Computed values

[GGA-PBEsol] Si5GeN8 in R-3m: excess enthalpy over a mechanical mixture of Fd-3m Ge3N4 and Fd-3m Si3N4 = 36.97 meV/atom